DFT results

pristine (100) surface of TiN, (cyclopentadienyl)indium adsorbed on a full inhibitor layer of butanethiol (bound by BuSH → C4H9S* + ½ H2; 5.6 per nm²), A = 1.78 nm² per cell; r²SCAN+rVV10 (remark: the reference layer relaxed to a lower form); nearest-neighbour distance from the molecule's C to inhibitor H 2.82 Å; precursor In height above the top non-hydrogen atom of the undisturbed layer 5.2 Å
clean Cu(111) surface, bis(ethylcyclopentadienyl)ruthenium adsorbed on a full inhibitor layer of 1-hexene (bound by BuCHCH2 → C6H11* + ½ H2; 2.7 per nm²), A = 1.48 nm² per cell; r²SCAN+rVV10; nearest-neighbour distance from the molecule's C to inhibitor H 2.55 Å; precursor Ru height above the top non-hydrogen atom of the undisturbed layer 1.5 Å; q_Bader of the adsorbed molecule 0.00 e
bare Mo(110), Mo(CO)6 adsorbed on a full inhibitor layer of octylphosphonic acid (bound by OctPO3H2 → PC8H18O3* + ½ H2; 5.9 per nm²), less one molecule per cell,, 1.54 nm² cell; r²SCAN+rVV10 (remark: the reference layer relaxed to a lower form); nearest-neighbour distance from the molecule's C to inhibitor H 2.72 Å; precursor Mo height above the top non-hydrogen atom of the undisturbed layer 2.2 Å; q_Bader of the adsorbed molecule -0.10 e
clean Ir(111) surface, bis(ethylcyclopentadienyl)ruthenium adsorbed on a full inhibitor layer of (dimethylamino)trimethylsilane (bound by SiMe3(NMe2) → SiC5H14N* + ½ H2; 1.9 per nm²), A = 1.59 nm² per cell; r²SCAN+rVV10; nearest-neighbour distance from the molecule's C to inhibitor H 2.46 Å; precursor Ru height above the top non-hydrogen atom of the undisturbed layer 1.0 Å; q_Bader of the adsorbed molecule 0.00 e
clean Ru(0001) surface, bis(cyclopentadienyl)cobalt adsorbed on a full inhibitor layer of butanethiol (bound by BuSH → C4H9S* + ½ H2; 5.7 per nm²), less one molecule per cell,, A = 1.57 nm² per cell; r²SCAN+rVV10; nearest-neighbour distance from the molecule's C to inhibitor H 2.75 Å; precursor Co height above the top non-hydrogen atom of the undisturbed layer 2.3 Å; q_Bader of the adsorbed molecule 0.03 e
a-SiO2 slab with 4.1 surface OH per nm², Mo(CO)6 adsorbed on a full inhibitor layer of octylphosphonic acid (bound by OctPO3H2 + OH* → PC8H18O3* + H2O; 4.1 per nm²), A = 1.45 nm² per cell; r²SCAN+rVV10 (remark: one patch of a glass that a learned potential made; the slab has a lower form); nearest-neighbour distance from the molecule's C to inhibitor H 2.58 Å; precursor Mo height above the top non-hydrogen atom of the undisturbed layer 0.5 Å; q_Bader of the adsorbed molecule -0.03 e
(0001)-oriented wurtzite ZnO with a hydroxyl-terminated surface carrying 5.6 bridged OH groups/nm², tricarbonyl(trimethylenemethane)ruthenium adsorbed on a full inhibitor layer of (dimethylamino)trimethylsilane (bound by SiMe3(NMe2) + H* → SiC3H9* + C2H7N; 2.8 per nm²), A = 1.44 nm² per cell; r²SCAN+rVV10 (remark: the polar slab has an unscreened field); nearest-neighbour distance from the molecule's C to inhibitor H 2.74 Å; precursor Ru height above the top non-hydrogen atom of the undisturbed layer 3.9 Å; q_Bader of the adsorbed molecule -0.01 e